crystal  symmetry  case  method  remark  result
tetragonal CoIn₃  P4₂/mnm  +2.25% [110] uniaxial strain  PBEsol  doubtful: the average over energy may be far from the value at the Fermi level itself, and can even change the other way  DOS within ~0.4 eV of E_F 0.442 states/eV per atom
monoclinic Fe₃Pd₂Pt₄Ni₃  P2/m  -  r2SCAN  -  DOS within ~0.4 eV of E_F 0.669 states/eV per atom; spin polarisation in the vicinity of the Fermi level -57.45 %; largest atomic spin magnetic moment 3.414 Bohr magnetons